DFT results

According to rev-vdW-DF2, an ordered monolayer of the sulfonic acid C12H26O3S (R-SO3H → RSO3* + H*, R = dodecyl, H* on a surface anion) on bare monoclinic WO3(001) (1.84 molecules per nm², 1 per cell) (remark: this kind of calculation missed its lab check; protons moved, so the layer isn't quite the equation's product) has a d_SAM (top uncoated-surface atom to top adsorbate atom, excl. H) of 6.5 Å.
According to rev-vdW-DF2, an ordered monolayer of the carboxylic acid C11H5F17O2 (R-COOH → RCOO* + ½ H2, R = 1H,1H,2H,2H-perfluorodecyl) on bare W(110) (3.54 molecules per nm², 1 per cell) (remark: this kind of calculation missed its lab check; a carboxylate has bent over, and binds through its carbon too) has a d_SAM (top uncoated-surface atom to top adsorbate atom, excl. H) of 15.5 Å.
At the rev-vdW-DF2 level, an ordered monolayer of the carboxylic acid C12H22O2 (R-COOH → RCOO* + ½ H2, R = undec-10-enyl) on Cu(111) (clean surface) (1-molecule cell, 3.64 molecules/nm²) (remark: this kind of calculation missed its lab check) shows a d_SAM (top uncoated-surface atom to top adsorbate atom, excl. H) of 11.8 Å.
According to rev-vdW-DF2, an ordered monolayer of the carboxylic acid C5H10O2 (R-COOH → RCOO* + ½ H2, R = butyl) on Ru(0001) (clean surface) (2-molecule cell, 4.54 molecules/nm²) (remark: this kind of calculation missed its lab check) has a d_SAM (top uncoated-surface atom to top adsorbate atom, excl. H) of 6.3 Å.
At the rev-vdW-DF2 level, an ordered monolayer of the thiol C2H6S (R-SH → RS* + ½ H2, R = ethyl) on Mo(110) (clean surface) (2-molecule cell, 4.09 molecules/nm²) (remark: this kind of calculation missed its lab check) shows a d_SAM (top uncoated-surface atom to top adsorbate atom, excl. H) of 3.9 Å.
According to rev-vdW-DF2, an ordered monolayer of the carboxylic acid C9H18O2 (R-COOH → RCOO* + H*, R = octyl, H* on a surface anion) on bare α-Al₂O₃(0001) slab (1-molecule cell, 2.56 molecules/nm²) (remark: this kind of calculation missed its lab check) has a d_SAM (top uncoated-surface atom to top adsorbate atom, excl. H) of 7.4 Å.
At the rev-vdW-DF2 level, an ordered monolayer of the aminosilane C8H21NSi (O-H* + R-SiMe2(NMe2) → O-SiMe2R* + HNMe2, R = butyl) on OH-terminated α-quartz SiO₂(0001) with 9.7 geminal OH groups per nm² (2-molecule cell, 3.25 molecules/nm²) (remark: this kind of calculation missed its lab check) shows a d_SAM (top uncoated-surface atom to top adsorbate atom, excl. H) of 6.4 Å.
At the rev-vdW-DF2 level, an ordered monolayer of the phosphonic acid C4H11O3P (R-PO(OH)2 → RPO3* + H2, R = butyl) on Co(0001) (clean surface) (1-molecule cell, 3.81 molecules/nm²) (remark: this kind of calculation missed its lab check) shows a d_SAM (top uncoated-surface atom to top adsorbate atom, excl. H) of 6.5 Å.
At the rev-vdW-DF2 level, an ordered monolayer of the sulfonic acid C10H5F17O3S (R-SO3H → RSO3* + H*, R = 1H,1H,2H,2H-perfluorodecyl, H* on a surface anion) on bare m-HfO₂(1̄11) surface (3-molecule cell, 3.44 molecules/nm²) (remark: this kind of calculation missed its lab check) shows a d_SAM (top uncoated-surface atom to top adsorbate atom, excl. H) of 13.6 Å.
At the rev-vdW-DF2 level, an ordered monolayer of the phosphonic acid C8H19O3P (R-PO(OH)2 → RPO3H* + ½ H2, R = octyl) on Ag(111) (clean surface) (1-molecule cell, 3.47 molecules/nm²) (remark: this kind of calculation missed its lab check) shows a d_SAM (top uncoated-surface atom to top adsorbate atom, excl. H) of 9.3 Å.
At the rev-vdW-DF2 level, an ordered monolayer of the phosphonic acid C8H19O3P (R-PO(OH)2 → RPO3H* + H*, R = octyl, H* on a surface anion) on bare wurtzite ZnO(10-10) (2-molecule cell, 2.39 molecules/nm²) (remark: this kind of calculation missed its lab check; protons moved, so the layer isn't quite the equation's product) shows a d_SAM (top uncoated-surface atom to top adsorbate atom, excl. H) of 8.0 Å.
At the rev-vdW-DF2 level, an ordered monolayer of the thiol C18H38S (R-SH → RS* + H*, R = octadecyl, H* on a surface anion) on clean (101̄0) facet of AlN (2-molecule cell, 4.32 molecules/nm²) (remark: this kind of calculation missed its lab check) shows a d_SAM (top uncoated-surface atom to top adsorbate atom, excl. H) of 19.7 Å.